DFT results

In₃SnO₆ in R3, #146 by r²SCAN+rVV10 -> calculated energy band gap 0.00 eV
MoO₂ in P6₃/mmc, #194 by hybrid DFT (HSE06) -> calculated energy band gap 1.09 eV